DFT results

With DFT (PBEsol), we obtain for HfTiB2 (Pmc21, #26) a lattice parameter a of 3.122 Å, a cell parameter along the b axis of 4.737 Å, a lattice parameter c of 6.281 Å, a mass per unit volume of 8.866 g/cm^3, an average nearest-neighbour interatomic distance of 2.117 Å and a d_min(Hf–first shell) of 2.446 Å.